{"compound": "Ta6Ga2CN", "space_group": "Fm-3m", "method": "r²SCAN", "crystallographic density D_x [g/cm^3]": 13.63, "ΔE vs. competing phases [meV per atom]": 439, "cohesive energy (E_coh) [eV atom⁻¹]": 6.81, "N(E_F) [per eV per atom]": 0.90}
{"compound": "ordered Hg0.5Zn0.5F2", "space_group": "Cmmm", "method": "r²SCAN", "crystallographic density D_x [g/cm^3]": 6.75, "ΔE vs. competing phases [meV per atom]": 57, "cohesive energy (E_coh) [eV atom⁻¹]": 2.95}
{"compound": "lithium copper technetium oxide LiCu3Tc2O6", "space_group": "C2/m", "method": "r²SCAN", "crystallographic density D_x [g/cm^3]": 5.94, "ΔE vs. competing phases [meV per atom]": 5, "cohesive energy (E_coh) [eV atom⁻¹]": 4.88}
{"compound": "osmium bismuth bromide OsBi4Br2", "space_group": "C2/m", "method": "r2SCAN+rVV10", "crystallographic density D_x [g/cm^3]": 8.84, "ΔE vs. competing phases [meV per atom]": 86, "cohesive energy (E_coh) [eV atom⁻¹]": 3.33}
{"compound": "B1 Ba1 Mn1 O4", "space_group": "Pnma", "method": "r2SCAN+U+rVV10", "crystallographic density D_x [g/cm^3]": 5.04, "ΔE vs. competing phases [meV per atom]": -13}
{"compound": "lanthanum nickel beryllium iodide La2NiBeI", "space_group": "P-6m2", "method": "r2SCAN+rVV10", "crystallographic density D_x [g/cm^3]": 6.17, "ΔE vs. competing phases [meV per atom]": -17, "cohesive energy (E_coh) [eV atom⁻¹]": 4.46, "N(E_F) [per eV per atom]": 0.52}
{"compound": "Br5 Cl1 Hg3", "space_group": "Cmc2_1", "method": "r2SCAN+rVV10", "crystallographic density D_x [g/cm^3]": 6.19, "ΔE vs. competing phases [meV per atom]": 2, "cohesive energy (E_coh) [eV atom⁻¹]": 1.81}
{"compound": "intermetallic Er5Mg3", "space_group": "Im-3m", "system": "spin-unpolarized", "method": "GGA-PBE", "crystallographic density D_x [g/cm^3]": 6.82, "N(E_F) [per eV per atom]": 1.57}
{"compound": "thorium hafnium nitride ThHfN3", "space_group": "Pbam", "method": "r²SCAN", "crystallographic density D_x [g/cm^3]": 10.51, "ΔE vs. competing phases [meV per atom]": 89, "cohesive energy (E_coh) [eV atom⁻¹]": 7.01}
{"compound": "Cs3MgH5", "space_group": "I4/mcm", "method": "r²SCAN", "crystallographic density D_x [g/cm^3]": 3.22, "ΔE vs. competing phases [meV per atom]": -4, "cohesive energy (E_coh) [eV atom⁻¹]": 2.03}
{"compound": "silver oxide (Ag2O)", "space_group": "P3_121", "method": "GGA-PBE", "crystallographic density D_x [g/cm^3]": 8.66, "ΔE vs. competing phases [meV per atom]": 101, "cohesive energy (E_coh) [eV atom⁻¹]": 2.71, "N(E_F) [per eV per atom]": 0.27, "lab value": "Ag2O (Pn-3m): density = 7.1 g/cm³ (293 to 298 K), cohesive energy = 849.32 kJ/mol, or 2.9342 eV per atom (enthalpy of atomisation at 298 K)"}
{"compound": "BaHfSiO5", "space_group": "C2/c", "method": "GGA-PBE", "crystallographic density D_x [g/cm^3]": 6.04, "ΔE vs. competing phases [meV per atom]": 40, "cohesive energy (E_coh) [eV atom⁻¹]": 6.69}
{"compound": "ordered Hf0.5Zr0.5Si2", "space_group": "Amm2", "method": "r²SCAN", "crystallographic density D_x [g/cm^3]": 6.42, "ΔE vs. competing phases [meV per atom]": 4, "cohesive energy (E_coh) [eV atom⁻¹]": 5.73, "N(E_F) [per eV per atom]": 0.21}
{"compound": "B2 WMo", "space_group": "Pm-3m", "method": "GGA-PBE", "crystallographic density D_x [g/cm^3]": 14.56, "ΔE vs. competing phases [meV per atom]": -10, "cohesive energy (E_coh) [eV atom⁻¹]": 7.36, "N(E_F) [per eV per atom]": 0.51}
{"compound": "RhGeO4", "space_group": "I41md", "method": "r²SCAN", "crystallographic density D_x [g/cm^3]": 6.71, "ΔE vs. competing phases [meV per atom]": 23, "cohesive energy (E_coh) [eV atom⁻¹]": 4.81, "N(E_F) [per eV per atom]": 0.13}
{"compound": "Hf1 I1 O1", "space_group": "Pmmn", "method": "r2SCAN+rVV10", "crystallographic density D_x [g/cm^3]": 7.70, "ΔE vs. competing phases [meV per atom]": 279, "cohesive energy (E_coh) [eV atom⁻¹]": 5.76, "N(E_F) [per eV per atom]": 0.30}
{"compound": "cesium cobalt niobium oxide CsCo2NbO6", "space_group": "C2/m", "method": "r2SCAN+rVV10", "crystallographic density D_x [g/cm^3]": 4.80, "ΔE vs. competing phases [meV per atom]": 104, "cohesive energy (E_coh) [eV atom⁻¹]": 5.44}
{"compound": "cubic lithium sulfide", "method": "r²SCAN", "crystallographic density D_x [g/cm^3]": 1.65, "ΔE vs. competing phases [meV per atom]": -791, "lab value": "density = 1.66 g/cm³"}
{"compound": "Fe2 Rb1 S1 Se2", "space_group": "Cmcm", "method": "r2SCAN+rVV10", "crystallographic density D_x [g/cm^3]": 4.29, "ΔE vs. competing phases [meV per atom]": -7, "cohesive energy (E_coh) [eV atom⁻¹]": 4.03}
{"compound": "cadmium manganese oxide CdMn2O3", "space_group": "P-3m1", "method": "r2SCAN+U", "crystallographic density D_x [g/cm^3]": 6.42, "ΔE vs. competing phases [meV per atom]": 14}
{"compound": "rubidium iodide Rb3I2", "space_group": "R-3m", "method": "optB86b-vdW", "crystallographic density D_x [g/cm^3]": 2.94, "ΔE vs. competing phases [meV per atom]": 43, "N(E_F) [per eV per atom]": 0.21}
{"compound": "CdMnS2", "space_group": "P3m1", "method": "r²SCAN", "crystallographic density D_x [g/cm^3]": 4.10, "ΔE vs. competing phases [meV per atom]": 19, "cohesive energy (E_coh) [eV atom⁻¹]": 3.50}
{"compound": "lanthanum gold arsenide LaAuAs2", "space_group": "P2_1/m", "method": "r²SCAN", "crystallographic density D_x [g/cm^3]": 8.34, "ΔE vs. competing phases [meV per atom]": 101, "cohesive energy (E_coh) [eV atom⁻¹]": 4.11, "N(E_F) [per eV per atom]": 0.03}
{"compound": "sodium antimonate (NaSbO3)", "space_group": "Fd-3m", "method": "GGA-PBE", "crystallographic density D_x [g/cm^3]": 4.56, "ΔE vs. competing phases [meV per atom]": 56, "cohesive energy (E_coh) [eV atom⁻¹]": 4.16, "lab value": "NaSbO3 (brizziite, R-3): density = 4.95 g/cm³ (calculated from X-ray cell)"}